Relaxed structures from a DFT study of these cases:
- solid Cr(tBu-amd)2(C5H7N2) (C5H7N2 has SMILES Cc1cc(C)[n-]n1); molecular crystal
- gaseous Cr(tBu-amd)2(C5H7N2) (C5H7N2 has SMILES Cc1cc(C)[n-]n1)

They can include metastable forms, forms that only their symmetry keeps from distorting, and reference structures, such as a clean host or a free molecule. Many lattices were held, and may come from another functional.

The crystal (CrC25H49N6, net moment 12 μB), relaxed in rev-vdW-DF2 with the lattice free:
{"group": "P2_1/c", "cell": {"a": 11.35, "b": 16.351, "c": 17.813, "beta": 122.72}, "sites": [["C", "4e", 0.0523, 0.1596, 0.8228], ["C", "4e", 0.069, 0.7202, 0.3373], ["C", "4e", 0.0713, 0.106, 0.5787], ["C", "4e", 0.0837, 0.6556, 0.2799], ["C", "4e", 0.0906, 0.676, 0.4201], ["C", "4e", 0.1277, 0.1934, 0.781], ["C", "4e", 0.1398, 0.1708, 0.4813], ["C", "4e", 0.1851, 0.7145, 0.8708], ["C", "4e", 0.1891, 0.0299, 0.0561], ["C", "4e", 0.1968, 0.1298, 0.5726], ["C", "4e", 0.2189, 0.0451, 0.1475], ["C", "4e", 0.2333, 0.5101, 0.7125], ["C", "4e", 0.2621, 0.0382, 0.2862], ["C", "4e", 0.2757, 0.0502, 0.5811], ["C", "4e", 0.2772, 0.7488, 0.6694], ["C", "4e", 0.2855, 0.0145, 0.3743], ["C", "4e", 0.2888, 0.0368, 0.8715], ["C", "4e", 0.3574, 0.1208, 0.881], ["C", "4e", 0.3947, 0.6625, 0.1164], ["C", "4e", 0.4065, 0.6239, 0.2561], ["C", "4e", 0.4067, 0.6964, 0.2009], ["C", "4e", 0.4145, 0.1582, 0.9739], ["C", "4e", 0.4148, 0.2105, 0.6778], ["C", "4e", 0.4818, 0.1055, 0.871], ["C", "4e", 0.4984, 0.1867, 0.6382], ["Cr", "4e", 0.2642, 0.2369, 0.2281], ["H", "4e", 0.0003, 0.1011, 0.7914], ["H", "4e", 0.0011, 0.0649, 0.5232], ["H", "4e", 0.0034, 0.6078, 0.2595], ["H", "4e", 0.0126, 0.1606, 0.5756], ["H", "4e", 0.0161, 0.6253, 0.4007], ["H", "4e", 0.028, 0.7022, 0.6849], ["H", "4e", 0.0677, 0.1291, 0.4268], ["H", "4e", 0.0718, 0.6818, 0.2193], ["H", "4e", 0.0759, 0.7182, 0.4627], ["H", "4e", 0.0821, 0.2268, 0.4766], ["H", "4e", 0.095, 0.0634, 0.005], ["H", "4e", 0.1069, 0.0748, 0.6424], ["H", "4e", 0.1251, 0.1485, 0.8943], ["H", "4e", 0.1715, 0.5356, 0.5396], ["H", "4e", 0.1717, 0.6672, 0.9096], ["H", "4e", 0.1818, 0.7169, 0.1216], ["H", "4e", 0.186, 0.001, 0.3693], ["H", "4e", 0.1872, 0.684, 0.8166], ["H", "4e", 0.1878, 0.6266, 0.3186], ["H", "4e", 0.198, 0.6514, 0.4599], ["H", "4e", 0.2013, 0.0049, 0.5329], ["H", "4e", 0.21, 0.0367, 0.8892], ["H", "4e", 0.2233, 0.1879, 0.4704], ["H", "4e", 0.2239, 0.5764, 0.7064], ["H", "4e", 0.239, 0.0147, 0.8023], ["H", "4e", 0.2664, 0.7293, 0.7244], ["H", "4e", 0.2773, 0.0499, 0.051], ["H", "4e", 0.2821, 0.6938, 0.6354], ["H", "4e", 0.288, 0.7435, 0.9149], ["H", "4e", 0.2948, 0.6297, 0.0752], ["H", "4e", 0.3068, 0.59, 0.2181], ["H", "4e", 0.3229, 0.0246, 0.6486], ["H", "4e", 0.3315, 0.17, 0.9869], ["H", "4e", 0.3367, 0.0649, 0.4224], ["H", "4e", 0.3519, 0.5404, 0.9021], ["H", "4e", 0.3589, 0.0576, 0.5678], ["H", "4e", 0.3704, 0.5077, 0.4155], ["H", "4e", 0.3977, 0.7127, 0.0762], ["H", "4e", 0.419, 0.6443, 0.319], ["H", "4e", 0.4299, 0.7358, 0.8535], ["H", "4e", 0.4301, 0.1738, 0.5667], ["H", "4e", 0.439, 0.6314, 0.8285], ["H", "4e", 0.4431, 0.5633, 0.5764], ["H", "4e", 0.4461, 0.0782, 0.8055], ["H", "4e", 0.4647, 0.6631, 0.624], ["H", "4e", 0.466, 0.2169, 0.9789], ["H", "4e", 0.4813, 0.6203, 0.1338], ["H", "4e", 0.4923, 0.1173, 0.0269], ["H", "4e", 0.4931, 0.5817, 0.2728], ["N", "4e", 0.0716, 0.2431, 0.7101], ["N", "4e", 0.238, 0.1211, 0.1811], ["N", "4e", 0.2626, 0.1787, 0.8107], ["N", "4e", 0.2646, 0.1171, 0.2653], ["N", "4e", 0.2824, 0.1873, 0.6458], ["N", "4e", 0.4609, 0.242, 0.2495]]}

A free molecule (25 C, 1 Cr, 49 H and 6 N atoms, net moment 3 μB), relaxed in rev-vdW-DF2:
81
pbc="F F F"
H 4.405 -1.517 -2.448
H 4.27 -2.517 0.75
H 2.631 -3.208 0.77
H 3.801 -3.709 -0.481
H 2.424 0.229 -4.433
H 1.942 1.571 -3.368
H 3.669 1.202 -3.623
H 1.257 3.388 2.708
H 3.007 3.668 2.524
H 2.431 2.408 3.627
H 2.273 2.137 -0.704
H 3.258 3.358 0.157
H 1.479 3.476 0.171
H 3.568 0.364 2.367
H 4.456 1.709 1.608
H 3.669 0.467 0.593
H -0.527 -3.091 1.959
H -1.644 -3.248 3.345
H -0.031 -2.526 3.571
H -1.304 -0.515 4.644
H -2.915 -1.066 4.156
H -2.309 0.508 3.581
H -3.133 -0.428 1.376
H -3.417 -2.066 2.043
H -2.334 -1.826 0.631
H -3.239 -2.715 -1.595
H -2.531 -3.842 -2.781
H -3.015 -2.217 -3.294
H -0.589 -1.41 -4.022
H -0.287 -3.163 -3.911
H 0.783 -2.011 -3.062
H 0.429 -3.073 -0.79
H -0.44 -4.339 -1.708
H -1.217 -3.565 -0.301
H -3.866 2.322 -1.79
H -3.867 3.433 -0.412
H -3.957 1.676 -0.129
H -0.213 3.335 -1.538
H -1.536 3.063 -2.696
H -1.654 4.392 -1.515
H -2.129 2.255 1.526
H -1.944 3.93 0.921
H -0.541 2.811 0.963
H 2.075 0.375 3.83
H 0.714 -0.686 4.233
H 0.54 1.08 4.379
H -2.326 -0.304 -3.69
H -2.656 1.353 -3.158
H -3.708 0.022 -2.623
C 3.495 -1.204 -1.941
C 2.943 -1.755 -0.769
C 2.625 -0.164 -2.322
N 1.815 -1.078 -0.484
N 1.624 -0.112 -1.425
N 1.08 1.074 1.376
N -0.486 -0.393 1.829
N -1.157 -1.054 -1.332
N -1.427 1.048 -0.769
C 3.437 -2.856 0.11
C 2.67 0.757 -3.497
C 2.239 2.891 2.661
C 2.325 2.773 0.189
C 3.57 1.06 1.514
C -0.883 -2.602 2.878
C -2.018 -0.53 3.81
C -2.664 -1.402 1.588
C -2.57 -2.786 -2.468
C -0.259 -2.215 -3.347
C -0.554 -3.389 -1.163
C -3.504 2.455 -0.763
C -1.306 3.356 -1.661
C -1.621 2.887 0.781
C 0.985 0.272 3.776
C -2.667 0.304 -2.845
C 2.287 1.913 1.466
C -1.472 -1.218 2.541
C -1.148 -2.315 -2.092
C -1.966 2.409 -0.64
C 0.517 0.337 2.341
C -1.774 0.092 -1.644
Cr 0.108 -0.041 -0.06

A free molecule (25 C, 1 Cr, 49 H and 6 N atoms, net moment 3 μB), relaxed in rev-vdW-DF2:
81
pbc="F F F"
H 0.941 -4.704 -2.147
H 3.429 -3.735 -0.242
H 2.593 -3.065 1.179
H 2.246 -4.728 0.633
H -1.84 -3.655 -3.203
H -1.75 -1.876 -3.289
H -0.63 -2.88 -4.247
H 2.553 2.901 -2.342
H 3.448 2.008 -3.598
H 4.088 2.081 -1.949
H 0.61 -0.236 -3.128
H 1.767 0.446 -4.31
H 0.684 1.528 -3.396
H 3.992 -0.532 -1.475
H 3.802 -0.545 -3.247
H 2.648 -1.435 -2.213
H 1.365 3.47 2.146
H 2.911 2.782 2.71
H 1.602 3.072 3.867
H -0.784 2.192 2.559
H -0.271 1.619 4.177
H -0.75 0.452 2.9
H 3.035 0.211 3.129
H 1.518 -0.707 3.281
H 1.948 0.522 4.506
H -2.967 -0.78 3.32
H -3.342 -2.521 3.372
H -4.207 -1.47 2.239
H -3.365 -2.675 0.025
H -2.913 -3.919 1.219
H -1.709 -3.326 0.04
H -0.626 -1.78 3.278
H -0.042 -2.629 1.818
H -1.167 -3.446 2.944
H -2.708 3.23 0.902
H -4.016 2.727 -0.203
H -3.053 4.165 -0.575
H -1.674 1.478 -2.921
H -3.367 1.438 -2.374
H -2.647 2.977 -2.91
H -0.348 3.446 0.011
H -0.876 4.112 -1.565
H 0.133 2.629 -1.488
H 4.233 1.063 -0.15
H 3.829 1.335 1.554
H 3.664 2.66 0.378
H -4.287 -0.82 0.275
H -4.244 0.715 -0.611
H -4.337 0.716 1.167
C 0.747 -3.73 -1.704
C 1.375 -3.17 -0.576
C -0.187 -2.77 -2.138
N 0.839 -1.954 -0.363
N -0.108 -1.711 -1.311
N 1.627 0.814 -0.95
N 1.175 0.97 1.191
N -1.649 -0.725 0.993
N -1.589 1.08 -0.252
C 2.466 -3.705 0.293
C -1.151 -2.798 -3.279
C 3.163 2.004 -2.534
C 1.283 0.607 -3.334
C 3.253 -0.52 -2.291
C 1.822 2.746 2.839
C -0.237 1.402 3.097
C 1.979 0.281 3.431
C -3.229 -1.653 2.703
C -2.552 -3.028 0.679
C -0.908 -2.483 2.478
C -3.004 3.148 -0.156
C -2.444 2.038 -2.37
C -0.682 3.184 -1.005
C 3.54 1.576 0.526
C -3.899 0.205 0.295
C 2.349 0.727 -2.23
C 1.22 1.343 2.612
C -2.109 -1.942 1.68
C -1.957 2.327 -0.937
C 2.117 1.145 0.251
C -2.389 0.197 0.366
Cr 0.019 -0.11 -0.049
